{"compound": "NbSiC2", "space_group": "R3m, No. 160", "system": "(11-20)-oriented surface, 8.0 Å thin film", "method": "GGA-PBE", "density of states within about 0.2 eV of the Fermi level [states/eV per atom]": 0.296}
{"compound": "TiNbO4", "space_group": "I-4m2, No. 119", "system": "(100)-oriented surface, 3.9 Å thin film", "method": "GGA-PBE", "density of states within about 0.2 eV of the Fermi level [states/eV per atom]": 0.387}
{"compound": "Nb2WMo2", "space_group": "R-3m", "system": "(0001) surface, 13.8 Å film", "method": "r²SCAN", "density of states within about 0.2 eV of the Fermi level [states/eV per atom]": 0.704}
{"compound": "WAlN2", "space_group": "P3m1, No. 156", "method": "r²SCAN", "density of states within about 0.2 eV of the Fermi level [states/eV per atom]": 0.648, "mean Fermi velocity [10⁵ m/s]": 2.447}
{"compound": "LaIr2As2", "space_group": "P4/nmm, No. 129", "system": "(100)-oriented surface, 8.7 Å thin film", "method": "PW91", "density of states within about 0.2 eV of the Fermi level [states/eV per atom]": 0.525}
{"compound": "W2C", "space_group": "Pbcn", "system": "(001) surface, 7.8 Å film", "method": "r²SCAN", "density of states within about 0.2 eV of the Fermi level [states/eV per atom]": 0.562}
{"compound": "Y3Ag2", "system": "(100) film, about 8 Å thick, with Li for the outermost Ag", "method": "GGA-PBE", "density of states within about 0.2 eV of the Fermi level [states/eV per atom]": 1.349}
{"compound": "PtTe", "space_group": "R-3m, No. 166", "system": "freestanding sheet, 2-layer-thick film", "method": "DFT-LDA", "density of states within about 0.2 eV of the Fermi level [states/eV per atom]": 0.473}
{"compound": "ordered Hf0.5Ti0.5Si", "space_group": "P21/m, No. 11", "system": "(010)-oriented surface, 5.6 Å thin film", "method": "GGA-PBE", "density of states within about 0.2 eV of the Fermi level [states/eV per atom]": 0.515}
{"compound": "NiAuSn8", "space_group": "C222", "system": "(010) surface, 5.7 Å film", "method": "GGA-PBEsol", "remark": "doubtful: the k-mesh, or the interpolation on it, may be too coarse", "density of states within about 0.2 eV of the Fermi level [states/eV per atom]": 0.191}
{"compound": "VCoNiSi6", "space_group": "I4mm", "method": "DFT-LDA", "density of states within about 0.2 eV of the Fermi level [states/eV per atom]": 0.323}
{"compound": "CoFe", "space_group": "Cmme, No. 67", "system": "(010)-oriented surface, 4.0 Å thin film", "method": "GGA-PBEsol", "density of states within about 0.2 eV of the Fermi level [states/eV per atom]": 1.025, "spin polarisation near the Fermi level [%]": -62.05, "largest spin moment on one atom [μB]": 2.661}
{"compound": "TiCuAl4", "space_group": "Amm2", "system": "(010) surface, 3.9 Å film", "method": "GGA-PBE", "density of states within about 0.2 eV of the Fermi level [states/eV per atom]": 0.740}
{"compound": "WC-type niobium mononitride", "system": "(11-20)-oriented surface, 8.9 Å thin film", "method": "GGA-PBEsol", "density of states within about 0.2 eV of the Fermi level [states/eV per atom]": 0.571}
{"compound": "TeSe", "space_group": "P4/mmm, No. 123", "system": "(110)-oriented surface, 14.3 Å thin film", "method": "optB88-vdW", "remark": "doubtful", "density of states within about 0.2 eV of the Fermi level [states/eV per atom]": 0.711}
{"compound": "2H-TaS2", "space_group": "P63/mmc", "system": "sheet, 4 layers", "method": "vdW-DF-cx", "density of states within about 0.2 eV of the Fermi level [states/eV per atom]": 0.759}